Simulation summary

ωB97M-V/SMD//B3LYP-D4 gives aqueous-phase scission of the gallium–oxygen bond in GaF2(H2O)-OGa(OH)2(H2O) (a molecular model for Ga2O3) by HCl (3 further explicit waters, etchant at 1 mol/L, its parts already together, a path on which the metal first binds the new group) (remark: this method missed its lab check; the metal has fewer neighbors than in many solids, so may react far more easily than its film; the metal may hold too few waters; ωB97M-V's barriers on metals are below measured ones; forms with a further bridge, which can be much lower, were left out) a gas-phase electronic term ΔE‡_gas of the Gibbs energy of activation at 25 °C of 60.5 kJ mol⁻¹, a continuum solvation contribution to ΔG‡ at 25 °C of -22.5 kJ mol⁻¹, a ΔZPE term of the free-energy barrier ΔG‡ at 25 °C of -2.9 kJ mol⁻¹, a thermal enthalpy component of the free energy barrier at 25 °C of -2.1 kJ mol⁻¹ and an entropic barrier −TΔS‡ at 25 °C of 3.1 kJ mol⁻¹.

HSE06 on r2SCAN geometries predicts that an O atom (bonded to 3 Ga; 3.92 Å from the defect) at interstitial H (charge -1; as a hydroxyl; nearest metals Ga at 2.3 Å, Ga at 2.5 Å, Ga at 2.7 Å, Ga at 2.8 Å and Ga at 3.0 Å) in amorphous Ga2O3 (remark: such values missed their lab check; a learned potential made the glass; metals trap two of the electrons; includes a lasting rearrangement of the glass) has a ¹⁷O quadrupolar coupling constant C_Q of 4.28 MHz.